Crystal & Symmetry & Case & Functional & Result \\
\hline
tetragonal ordered W$_{0.5}$Mo$_{0.5}$Si$_2$(110) surface & P4/mmm & d$_{slab}$ = 6.8 Å & PBEsol & DOS near E$_F$ (about ±0.2 eV) 0.621 states/eV per atom \\
Si3Ge2Sn & P3m1 & neutral H interstitial, under +1% of biaxial strain in the (0001) plane (on the ordered crystal's own axes), 24-atom cell, from the pure elements & MACE-MPA-0 (machine-learned potential) & E$_f$ 0.68 eV \\